Simulation summary

Formula & Case & Method & Remark & ¹⁷O quadrupolar coupling constant C_Q [MHz] \\
\hline
amorphous InGaZnO4 (cooled at 270 K/ps) & O atom (bonded to 1 In and 2 Ga; 2.91 Å from the defect) at an O vacancy holding two H (charge +2; as one H on metal and a hydroxyl; the missing O was bonded to 2 In and 2 Ga; nearest metals Ga at 1.8 Å, In at 2.0 Å, Ga at 2.4 Å, In at 2.6 Å and In at 3.7 Å) & HSE06 on r2SCAN geometries & such values missed their lab check; a learned potential made the glass & 5.33 \\